Relaxed structures from a DFT study of Pt on Al's site in InAl3P4 (P-43m)

They can include metastable forms and reference structures, such as a clean host or a free molecule. Learned potentials proposed many of the starting structures, and made any amorphous part.

A periodic cell (Al17In6P24Pt, net moment 1 μB), relaxed in DD-RSH-CAM:
48
Lattice="-5.5794 -5.5794 5.5794 -5.5794 5.5794 5.5794 -5.5794 0 -11.1589" pbc="T T T"
P -7.035 -1.401 -9.671
P -9.675 -1.441 -7.029
P -7.153 1.61 -7.004
In -5.58 0.111 -5.651
Al -8.258 -2.763 -5.648
In -11.152 -5.471 -5.507
In -11.184 -0.095 -5.515
Al -8.474 2.82 -5.5
P -6.975 -1.419 -4.171
P -9.582 -3.976 -4.148
P -12.655 -1.595 -4.069
P -9.746 1.411 -4.082
Pt -11.158 -2.902 -2.788
Al -13.952 -0.052 -2.765
Al -8.364 -0.053 -2.807
Al -2.787 -0.003 -2.785
Al -11.157 2.807 -2.787
Al -5.601 2.788 -2.801
P -9.662 -1.597 -1.499
P -12.568 1.413 -1.491
P -7.065 1.445 -1.475
P -9.698 4.177 -1.481
P -6.983 -4.108 -1.449
P -4.111 -1.462 -1.449
In -11.127 -0.092 -0.059
Al -8.317 -2.813 0.025
In -5.599 -0.004 -0.011
Al -8.383 2.806 -0.022
P -9.699 1.427 1.415
P -9.691 -4.112 1.465
P -7.022 -1.457 1.48
P -12.635 -1.438 1.46
P -4.171 1.47 1.458
P -7.043 4.119 1.457
Al -5.557 -2.787 2.809
Al -8.367 0.006 2.794
Al -13.918 0.067 2.786
Al -2.814 0.068 2.802
Al -11.127 2.795 2.76
Al -5.609 2.793 2.827
P -7.045 -4.109 4.124
P -9.714 -1.461 4.105
P -7.036 1.425 4.175
P -4.18 4.155 4.176
Al -8.418 -2.811 5.564
In -11.133 -0.004 5.596
Al -8.352 2.806 5.611
P -9.673 1.448 7.065

A periodic cell (Al17In6P24Pt, charge -1), relaxed in DD-RSH-CAM:
48
Lattice="-5.5794 -5.5794 5.5794 -5.5794 5.5794 5.5794 -5.5794 0 -11.1589" pbc="T T T"
P -7.013 -1.398 -9.668
Al -8.329 0.111 -8.33
P -9.623 -1.435 -7.038
P -7.09 1.643 -6.968
P -9.734 4.121 -6.992
Al -8.252 -2.809 -5.653
In -5.611 0.096 -5.62
In -11.109 -5.482 -5.523
In -11.183 -0.128 -5.529
Al -8.467 2.771 -5.484
P -9.63 -3.938 -4.171
P -6.987 -1.455 -4.147
P -9.749 1.366 -4.056
Pt -11.152 -2.807 -2.781
Al -13.906 -0.125 -2.809
Al -8.398 -0.126 -2.751
Al -2.784 -0.024 -2.778
Al -11.151 2.787 -2.778
Al -5.635 2.779 -2.81
P -12.553 1.366 -1.503
P -7.08 1.425 -1.469
P -9.706 4.181 -1.473
P -7.002 -4.114 -1.419
P -9.638 -1.655 -1.385
P -4.109 -1.478 -1.432
In -11.117 -0.125 -0.03
In -5.593 -0.007 0.001
Al -8.391 2.801 -0.02
Al -8.292 -2.81 0.105
P -9.703 1.432 1.433
P -4.14 1.464 1.446
P -9.698 -4.136 1.494
P -6.976 -1.457 1.531
P -12.676 -1.434 1.481
P -7.036 4.106 1.456
Al -5.51 -2.798 2.831
Al -8.361 0.012 2.801
Al -13.968 0.113 2.772
Al -11.139 2.779 2.786
Al -5.585 2.78 2.815
P -7.025 -4.135 4.107
P -9.744 -1.462 4.068
P -7.017 1.43 4.17
Al -8.431 -2.813 5.499
In -11.126 -0.01 5.597
Al -8.331 2.799 5.623
P -7.086 -1.656 6.988
P -9.646 1.425 7.071

A periodic cell (Al17In6P24Pt, charge -2, net moment 1 μB), relaxed in DD-RSH-CAM:
48
Lattice="-5.5794 -5.5794 5.5794 -5.5794 5.5794 5.5794 -5.5794 0 -11.1589" pbc="T T T"
P -7.028 -1.421 -9.682
Al -8.345 0.056 -8.308
P -9.666 -1.467 -7.021
P -7.074 1.547 -7.01
Al -8.315 -2.842 -5.597
In -5.643 0.051 -5.614
In -11.092 -5.53 -5.535
In -11.191 -0.088 -5.531
Al -8.416 2.736 -5.548
P -9.659 -4.034 -4.139
P -7.019 -1.471 -4.115
P -9.735 1.403 -4.076
Pt -11.157 -2.81 -2.785
Al -2.787 -0.004 -2.782
Al -11.157 2.782 -2.782
Al -5.605 2.784 -2.823
Al -8.4 -0.077 -2.739
P -12.58 1.403 -1.491
P -7.05 1.457 -1.465
P -9.707 4.162 -1.464
P -7.038 -4.123 -1.432
P -9.663 -1.563 -1.427
P -4.12 -1.46 -1.438
Al -8.347 -2.766 0.046
In -11.119 -0.086 -0.04
In -5.594 0.007 0.012
Al -8.39 2.802 -0.014
P -9.717 1.456 1.449
P -7.035 4.123 1.449
P -9.701 -4.143 1.46
P -12.645 -1.464 1.451
P -7.006 -1.452 1.517
P -4.119 1.458 1.452
Al -13.966 0.057 2.74
Al -5.554 -2.793 2.834
Al -8.37 0.027 2.799
Al -11.163 2.781 2.802
Al -5.573 2.787 2.792
P -7.034 -4.14 4.134
P -9.73 -1.46 4.078
P -7.016 1.455 4.141
P -4.131 4.107 4.13
Al -8.388 -2.768 5.552
In -11.136 0.006 5.579
Al -8.345 2.799 5.604
P -7.068 -1.562 7.018
P -9.684 1.458 7.06
Al -8.335 -0.077 8.329

A periodic cell (Al17In6P24Pt, charge -3), relaxed in DD-RSH-CAM:
48
Lattice="-5.5794 -5.5794 5.5794 -5.5794 5.5794 5.5794 -5.5794 0 -11.1589" pbc="T T T"
P -7.022 -1.442 -9.682
Al -8.347 0.001 -8.276
P -7.026 1.47 -7.062
P -9.676 4.091 -7.053
P -9.698 -1.498 -6.99
In -5.662 0.007 -5.605
Al -8.347 2.697 -5.609
Al -8.375 -2.881 -5.528
In -11.194 -0.059 -5.517
P -9.692 -4.11 -4.076
P -12.608 -1.498 -4.085
P -7.047 -1.488 -4.082
P -9.705 1.432 -4.095
Pt -11.152 -2.81 -2.782
Al -5.597 -2.797 -2.762
Al -2.784 0.009 -2.779
Al -11.15 2.764 -2.777
Al -8.392 -0.035 -2.72
P -9.689 -1.501 -1.477
P -12.597 1.431 -1.462
P -9.698 4.139 -1.454
P -7.054 -4.135 -1.442
P -4.118 -1.456 -1.436
P -7.014 1.483 -1.449
Al -8.388 -2.733 -0.012
In -11.104 -0.061 -0.047
In -16.64 0.009 0.045
In -5.582 0.011 0.026
Al -8.382 2.799 0.003
P -9.692 -4.148 1.436
P -12.6 -1.498 1.429
P -7.022 -1.458 1.505
P -4.091 1.444 1.466
P -9.716 1.47 1.476
P -7.026 4.129 1.457
Al -13.951 0 2.717
Al -11.143 -2.795 2.756
Al -5.58 -2.795 2.845
Al -8.362 0.031 2.803
Al -5.549 2.785 2.784
P -9.699 -1.463 4.1
P -7.008 1.475 4.125
P -7.032 -4.149 4.163
Al -8.331 -2.736 5.615
In -11.139 0.01 5.572
Al -8.342 2.798 5.602
P -9.709 1.48 7.053
Al -8.329 -0.037 8.321

A periodic cell (Al17In6P24Pt, charge +1, net moment 2 μB), relaxed in DD-RSH-CAM:
48
Lattice="-5.5794 -5.5794 5.5794 -5.5794 5.5794 5.5794 -5.5794 0 -11.1589" pbc="T T T"
P -7.031 -1.435 -9.691
P -9.674 -1.427 -7.056
P -7.065 1.573 -7.021
Al -8.315 -2.746 -5.636
In -11.16 -0.047 -5.57
In -5.56 0.047 -5.604
Al -8.425 2.835 -5.521
P -9.682 -4.007 -4.135
P -7.015 -1.442 -4.148
P -9.728 1.427 -4.111
Pt -11.163 -2.791 -2.786
Al -13.946 -0.034 -2.763
Al -8.377 -0.032 -2.816
Al -2.791 -0.015 -2.79
Al -11.16 2.796 -2.789
Al -5.61 2.785 -2.787
P -4.115 -1.47 -1.454
P -12.595 1.43 -1.469
P -7.069 1.433 -1.468
P -9.707 4.144 -1.469
P -7.01 -4.112 -1.448
P -9.683 -1.568 -1.448
In -11.16 -0.043 -0.012
In -5.59 -0.012 -0.015
Al -8.378 2.789 -0.013
Al -8.323 -2.837 0.055
P -9.697 1.434 1.435
P -9.709 -4.122 1.479
P -7.021 -1.458 1.473
P -12.644 -1.426 1.479
P -4.152 1.467 1.45
P -7.046 4.112 1.453
Al -5.551 -2.793 2.785
Al -8.37 -0.008 2.79
Al -13.957 0.054 2.82
Al -2.782 0.052 2.758
Al -11.141 2.788 2.774
Al -5.604 2.787 2.805
P -7.033 -4.119 4.099
P -9.718 -1.461 4.105
P -7.044 1.432 4.147
P -4.149 4.133 4.148
Al -8.418 -2.838 5.526
In -5.6 -5.532 5.597
In -11.148 -0.012 5.59
Al -8.363 2.789 5.594
P -7.061 -1.569 7.033
P -9.673 1.434 7.048

A periodic cell (Al17In6P24Pt, charge +1), relaxed in DD-RSH-CAM:
48
Lattice="-5.5794 -5.5794 5.5794 -5.5794 5.5794 5.5794 -5.5794 0 -11.1589" pbc="T T T"
P -7.059 -1.426 -9.669
P -7.153 1.563 -7.096
P -9.715 -1.463 -6.996
In -5.541 0.106 -5.691
Al -8.28 -2.748 -5.601
Al -8.461 2.832 -5.555
In -11.197 -5.472 -5.472
In -11.197 -0.088 -5.496
P -6.953 -1.399 -4.193
P -9.589 -4.018 -4.054
P -9.739 1.433 -4.121
P -12.704 -1.548 -3.99
Al -8.312 0.012 -2.867
Pt -11.163 -2.842 -2.792
Al -2.789 0.002 -2.79
Al -11.162 2.804 -2.79
Al -14.011 0.015 -2.712
P -9.621 -1.559 -1.589
P -6.953 -4.127 -1.475
P -4.11 -1.466 -1.467
P -12.584 1.436 -1.456
P -7.044 1.455 -1.483
P -9.681 4.149 -1.491
In -11.123 -0.09 -0.089
Al -8.3 -2.839 -0.024
In -5.603 -0.021 -0.028
Al -8.369 2.795 -0.018
P -9.682 -4.104 1.431
P -12.604 -1.462 1.418
P -7.041 -1.468 1.449
P -9.682 1.403 1.398
P -4.208 1.451 1.475
P -7.047 4.115 1.466
Al -11.108 2.788 2.732
Al -11.152 -2.797 2.772
Al -5.592 -2.793 2.806
Al -13.865 0.005 2.804
Al -8.372 -0.022 2.789
Al -2.872 0.007 2.778
Al -5.634 2.787 2.848
P -7.059 -4.101 4.15
P -9.701 -1.474 4.127
P -7.061 1.402 4.182
P -4.211 4.179 4.193
Al -8.439 -2.836 5.606
In -11.134 -0.021 5.603
Al -8.372 2.795 5.6
P -9.7 1.458 7.063

A periodic cell (Al17In6P24Pt, charge -1, net moment 2 μB), relaxed in DD-RSH-CAM:
48
Lattice="-5.5794 -5.5794 5.5794 -5.5794 5.5794 5.5794 -5.5794 0 -11.1589" pbc="T T T"
P -7.045 -1.428 -9.682
P -7.121 1.504 -7.06
P -9.716 -1.478 -7.003
In -5.606 0.062 -5.651
Al -8.326 -2.808 -5.579
Al -8.414 2.772 -5.577
In -11.132 -5.519 -5.513
In -11.198 -0.067 -5.51
P -9.617 -4.082 -4.098
P -12.669 -1.503 -4.051
P -7.001 -1.439 -4.147
P -9.724 1.437 -4.106
Pt -11.161 -2.848 -2.797
Al -8.351 -0.011 -2.795
Al -2.792 0.009 -2.788
Al -11.161 2.792 -2.79
P -7.011 -4.125 -1.462
P -9.656 -1.51 -1.528
P -4.119 -1.458 -1.455
P -12.597 1.44 -1.474
P -7.032 1.475 -1.471
P -9.695 4.148 -1.477
In -11.122 -0.067 -0.073
Al -8.353 -2.776 -0.026
In -5.595 0.002 -0.005
Al -8.381 2.8 -0.014
P -9.688 -4.124 1.429
P -12.602 -1.477 1.425
P -9.71 1.442 1.43
P -7.038 -1.457 1.469
P -4.149 1.455 1.465
P -7.044 4.125 1.456
Al -11.147 -2.793 2.761
Al -5.597 -2.79 2.82
Al -13.908 0.004 2.756
Al -8.371 0.013 2.79
Al -2.829 0.006 2.826
Al -11.149 2.791 2.771
Al -5.595 2.791 2.808
P -9.704 -1.459 4.109
P -4.16 4.136 4.144
P -7.055 -4.122 4.153
P -7.033 1.442 4.15
Al -8.389 -2.773 5.607
In -11.144 0 5.583
Al -8.36 2.801 5.596
P -9.713 1.479 7.051
Al -8.393 -0.006 8.374

A periodic cell (Al17In6P24Pt, net moment 1 μB), relaxed in DD-RSH-CAM:
48
Lattice="-5.5794 -5.5794 5.5794 -5.5794 5.5794 5.5794 -5.5794 0 -11.1589" pbc="T T T"
P -7.032 -1.453 -9.696
P -9.702 -1.451 -7.03
P -7.038 1.468 -7.04
In -11.155 -5.573 -5.571
Al -8.372 -2.781 -5.575
In -11.16 -0.005 -5.568
In -5.577 0.007 -5.583
Al -8.363 2.797 -5.573
P -9.703 -4.107 -4.107
P -12.613 -1.467 -4.102
P -7.041 -1.452 -4.118
P -9.701 1.458 -4.123
Pt -11.159 -2.792 -2.782
Al -5.58 -2.785 -2.788
Al -13.943 0.008 -2.779
Al -8.369 0.009 -2.793
Al -2.787 0.002 -2.786
Al -11.157 2.788 -2.786
P -7.03 -4.121 -1.453
P -15.271 -1.455 -1.454
P -9.698 -1.468 -1.469
P -4.117 -1.458 -1.454
P -7.035 1.463 -1.453
P -9.702 4.125 -1.455
P -12.615 1.462 -1.449
Al -8.366 -2.793 0.001
In -11.153 -0.004 -0.008
In -5.58 -0.002 0.001
Al -8.372 2.791 0.003
P -9.698 -4.121 1.459
P -7.038 -1.457 1.464
P -12.611 -1.447 1.46
P -9.701 1.457 1.462
P -4.125 1.46 1.462
P -7.037 4.123 1.459
Al -11.157 -2.788 2.788
Al -5.578 -2.788 2.797
Al -13.95 0.007 2.799
Al -8.367 0.003 2.794
Al -2.787 0.006 2.788
Al -5.577 2.796 2.796
P -7.036 -4.119 4.129
P -9.697 -1.46 4.121
P -7.035 1.458 4.126
Al -8.366 -2.792 5.587
In -11.151 -0.002 5.583
Al -8.363 2.792 5.586
P -9.699 1.462 7.041
